Simulation summary

We ran DFT (PBEsol) on A15 Mo$_3$Ge(100) surface and found that its E$_{vac}$ − E$_F$ is 4.42 eV.

We ran r2SCAN+rVV10 on the (041) surface of YCrB4 [Pbam] and found that its E$_{vac}$ − E$_F$ is 4.14 eV.